## elemental ruthenium (P63/mmc, No. 194), random distribution of Cu on the Ru sublattice, 6.2 defects per 100 lattice sites
PBEsol results
typical Cu–Cu nearest-neighbor distance: 3.55 angstrom
typical shortest Cu–Ru distance for each Cu atom: 2.62 angstrom
typical Ru–Ru nearest-neighbor distance: 2.60 angstrom